Computed values

bare monoclinic HfO2(-111), recoil ejection of Hf from the surface, kick 50° from the outward normal at a random open azimuth to the Hf atom, which has 6 Hf-O bonds to the surface and lies 0.91 Å below the highest atom, 1.31 nm² cell at 0 K, one trajectory after a recoil of 37.87 eV; r2SCAN molecular dynamics; outgoing polar angle θ_out of HfO2 at the point of escape: 55 °; lateral kinetic energy of HfO2 as it clears the surface: 6.37 eV; internal (rotational + vibrational) kinetic energy of the ejected HfO2 as it comes clear: 1.03 eV; kinetic energy in the slab upon escape of the HfO2 species: 4.29 eV; maximum substrate atom displacement at the moment of HfO2 escape: 2.36 Å